Simulation summary

optB88-vdW//rev-vdW-DF2 run on the reaction Cu(P(CH3)3)(acac)* → Cu(P(CH3)3)* + acac* on Al/Cu-terminated θ-CuAl2(101), acac: acetylacetonate (remark: this method puts whole depositions too far uphill) finished: ΔE of reaction with adsorbates at infinite separation = -1.04 eV
r²SCAN+rVV10//rev-vdW-DF2 run on the reaction CH3OH* → CH3* + OH* on Rh(111) precovered with 2.5 Me-amd per nm², 1.57 nm² cell, Me-amd: N,N'-dimethylacetamidinate (remark: not checked against measurements; the slab's lower magnetic state isn't used) finished: ΔE of reaction with adsorbates at infinite separation = -0.38 eV